Simulation summary

r2SCAN meta-GGA predicts that the iridium ruthenium oxide IrRuO4 in P-421m (m/n superlattice, m = 2, n = 2) has a formation energy from the elements of -1.08 eV atom⁻¹.
GGA-PBEsol predicts that the nickel platinum telluride Ni2PtTe6 in R-3 has a formation energy from the elements of -0.31 eV atom⁻¹.
r2SCAN+D3(BJ)-ATM gives ZrGeO4 in C2/m (remark: doubtful: it includes the strain energy of another functional's geometry) a formation energy from the elements of -2.70 eV atom⁻¹.
r2SCAN+D3(BJ) predicts that the magnesium copper phosphide MgCu4P2 in P42/mnm has a formation energy from the elements of -0.27 eV atom⁻¹.
r2SCAN meta-GGA gives YNiGe in P4/nmm a formation energy from the elements of -0.78 eV atom⁻¹.
DFT-LDA predicts that In7P2As3Sb2 in R3m (remark: doubtful: it includes the strain energy of another functional's geometry) has a formation energy from the elements of -0.15 eV atom⁻¹.
r2SCAN meta-GGA predicts that Pt6Zn2N in P4/mmm has a formation energy from the elements of 0.03 eV atom⁻¹.
GGA-PBEsol gives NbAl2C2 in R-3m a formation energy from the elements of -0.20 eV atom⁻¹.
HSE06 hybrid DFT predicts that Ba8SbP3 in Amm2 has a formation energy from the elements of -0.88 eV atom⁻¹.
GGA-PBEsol predicts that RbCaSbI6 in P312 has a formation energy from the elements of -1.22 eV atom⁻¹.
DFT-LDA predicts that the rubidium gold fluoride RbAuF6 in R-3 (remark: doubtful: it includes the strain energy of another functional's geometry) has a formation energy from the elements of -1.69 eV atom⁻¹.
r2SCAN-L gives CaCuRuSi2 in I-4m2 a formation energy from the elements of -0.49 eV atom⁻¹.